First-principles data

| Crystal | Symmetry | Case | Functional | Result |
|---|---|---|---|---|
| Sr2Mg4InGe3 | P-4m2, #115 | - | DFT (r2SCAN) | electronic density of states near the Fermi level (within about 0.4 eV) 0.238 states/eV per atom |
| Hf4Ti2Si3Ge | Cm | - | DFT (PBEsol) | calculated energy band gap 0.00 eV |
| orthogersdorffite (NiAsS) | - | (100) surface, thickness t = 8.4 Å | DFT (r2SCAN) | γ_surf 0.47 J m-2 |
| Pd3Ga | P6_3/mmc, #194 | - | PET-MAD-S 1.6 (machine-learned potential) | G_VRH 16.59 GPa; Hill Young's modulus EH 48.03 GPa; elastic constant C11 194.6 GPa; elastic constant C12 133.9 GPa; elastic constant C13 119.0 GPa; elastic constant C33 236.2 GPa |